DFT results

When Sr5Ta6O20 (P-1) is calculated with r2SCAN+rVV10, the bulk modulus K is 118 GPa.